compound	space group	method	remark	formation energy from the elements [eV per atom]
Rh₅Zn	P4/mmm, tetragonal	HSE06	-	-0.1
Sr₂As₂O₂Te₃	C2/m, monoclinic	r²SCAN+D3(BJ)	doubtful: it includes the strain energy of another functional's geometry	-1.5